{"compound": "IrAl(110)/α-quartz SiO₂(0001) CSL heterointerface (O-terminated SiO₂) with interstitial C", "system": "most stable interstitial site, 1.27 nm² per solute atom, 10:6 coincidence of surface unit cells, 0° in-plane rotation, strain in SiO₂ of 1.4% and -0.6%", "method": "r2SCAN", "remark": "not checked against measurements; an idealized interface, with no sites tried inside the SiO2; the partner has distorted; the host has moments that may be an artifact", "energy of the segregated solute minus that of the solute at an interstitial site in bulk IrAl [eV]": -4.97}